- NiIr4 (space group C2/m), copper dopant on an iridium site (CuIr), on 1 of 24 sublattice sites: SG4 (remark: doubtful: it includes the strain energy of another functional's geometry) ΔE_sub 0.39 eV
- MoVTa2C2 (space group P3m1), manganese dopant on a vanadium site (Mn_V), on 1 of 4 sublattice sites: DFT-HSE06 (remark: doubtful: a missing or small moment may come from starting with too little spin, or none) ΔE_sub 3.36 eV
- AlYLaMg (space group F-43m), cerium dopant on a lanthanum site (CeLa), on 1 of 8 sublattice sites: MACE-MPA-0 (machine-learned potential) ΔE_sub 0.33 eV
- Ga4AlP2As3 (space group Imm2), Te substituting for As (site 2 of 3), 1 in 15: r2SCAN+SOC (remark: doubtful: it includes the strain energy of another functional's geometry) ΔE_sub 1.41 eV
- Mo3Ir (space group Pm-3n), Au substituting for Mo, 1 in 24: PET-OMat-S (machine-learned potential) ΔE_sub 1.23 eV
- GaIn2BAs4 (space group Pmm2), nitrogen dopant on an arsenic site (NAs) (next to 2 B), on 1 of 16 sublattice sites: r2SCAN+D4 ΔE_sub 0.12 eV
- Sr4CaB3N6 (space group Im-3m), P substituting for N, 1 in 12: MS-B86bl (remark: doubtful: it includes the strain energy of another functional's geometry) ΔE_sub 1.29 eV
- BiMgO3 (space group R3), sodium dopant on a magnesium site (NaMg) (site 2 of 2), on 1 of 8 sublattice sites: DFT-HSE06 ΔE_sub 3.42 eV
- Mo3B2 (space group P4/mbm), zinc dopant on a molybdenum site (ZnMo) (6-fold site), on 1 of 18 sublattice sites: DFT-HSE06 ΔE_sub 2.16 eV
- In3GaP4 (space group P-4m2), Ge substituting for Ga, 1 in 4: DFT-HSE06 (remark: doubtful: it includes the strain energy of another functional's geometry) ΔE_sub 1.70 eV
- wurtzite-stannite Cu2CdGeS4 (space group Pmn21), Hg substituting for Cd, 1 in 4: DFT-r2SCAN ΔE_sub 1.16 eV
- RhFrF6 (space group R-3), chlorine dopant on a fluorine site (ClF), on 1 of 18 sublattice sites: DFT-HSE06 (remark: doubtful: the cells may differ in a second way, such as a distortion that only some of them made, so their differences needn't come from the stated change) ΔE_sub 1.55 eV
- B2 CuPd (space group Pm-3m), iridium dopant on a palladium site (IrPd), on 1 of 16 sublattice sites: r2SCAN+D3(BJ) ΔE_sub 1.19 eV
- In4RhCa (space group Pmma), lead dopant on an indium site (PbIn) (next to 2 Ca, 8 In and 2 Rh), on 1 of 16 sublattice sites: SevenNet-l3i5 (machine-learned potential) ΔE_sub 0.40 eV
- Zn8S3Se2Te3 (space group Pm), antimony dopant on a selenium site (SbSe) (site 2 of 2), on 1 of 4 sublattice sites: DFT-PBEsol ΔE_sub 1.93 eV
- Al3Nb2Hf4C3 (space group C2/c), indium dopant on an aluminum site (InAl) (site 2 of 2), on 1 of 6 sublattice sites: PET-OMAD-S (machine-learned potential) ΔE_sub 0.09 eV
- Ti4C3O (space group Cmmm), germanium dopant on a carbon site (GeC) (site 2 of 2), on 1 of 12 sublattice sites: DFT-HSE06 ΔE_sub 4.24 eV
- barium iridium trioxide (space group C2/c), calcium dopant on a barium site (CaBa) (10-fold site), on 1 of 6 sublattice sites: SevenNet-l3i5 (machine-learned potential) ΔE_sub 0.08 eV
- AlPtCaBa (space group R3m), potassium dopant on a barium site (KBa), on 1 of 7 sublattice sites: AM05 (remark: doubtful: it includes the strain energy of another functional's geometry) ΔE_sub 0.69 eV
- Co4Si5 (space group P2_1/m), iron dopant on a cobalt site (FeCo) (site 1 of 4), on 1 of 16 sublattice sites: DFT-HSE06 ΔE_sub 1.38 eV
- Al9LaCa2 (space group R-3m), strontium dopant on a calcium site (SrCa), on 1 of 8 sublattice sites: DFT-r2SCAN ΔE_sub 0.28 eV
- molybdenum mononitride (space group P3m1), germanium dopant on a molybdenum site (GeMo), on 1 of 18 sublattice sites: DFT-r2SCAN ΔE_sub 2.51 eV
- JBW zeolite silicon(IV) oxide, fluorine dopant on an oxygen site (FO) (site 2 of 4), on 1 of 24 sublattice sites: r2SCAN+D4 (remark: doubtful: the cell's symmetry or starting geometry may have kept it from a lower structure) ΔE_sub 3.56 eV
- In5AuSc (space group P4/mmm), aluminum dopant on an indium site (AlIn) (11-fold site), on 1 of 20 sublattice sites: DFT-HSE06 ΔE_sub 0.06 eV